DFT results

crystal; space group; functional; remark; result
CaZn3O4; P3m1; rigid-ion Morse (force field); without LO-TO splitting; highest-frequency Γ mode without LO–TO splitting 705 cm^-1
La2TiNiS6; Fm-3m; SevenNet-l3i5 (machine-learned potential); without LO-TO splitting; highest-frequency Γ mode without LO–TO splitting 484 cm^-1
ordered Zr0.5Ti0.5O2; P21/m, #11; MACE-MPA-0 (machine-learned potential); -; average volume per atom 12 Å³ per atom
ScCu2InO4; C2/m, #12; DFT-PBEsol; -; "shortest center-to-vertex distance in the O coordination polyhedron 1.817 angstrom; maximum first-shell O–neighbour separation r_max 1.824 angstrom"